DFT results

[AM05] HgS2Zn (space group P3m1), (11-20) face, film 3.9 angstroms in thickness: E_vac − E_VBM = 6.09 eV
[DFT (PBE)] MoO6W (space group P4mm), neutral O vacancy (VO) (next to 1 Mo), 32-atom supercell, elemental reference states: ΔEf = 2.87 eV
[DFT (PBE)] γ-AlTi (space group P4/mmm), (110) face, film 8.0 angstroms in thickness: E_surf = 1.65 J m-2
[DFT (PBEsol)] CeTe (space group Fm-3m), (001) surface, 12.5 Å film: average DOS within approximately ±0.2 eV of the Fermi level = 3.834 states/eV per atom, near-EF spin polarization = 77.30 %, largest on-site spin moment = 1.003 μ_B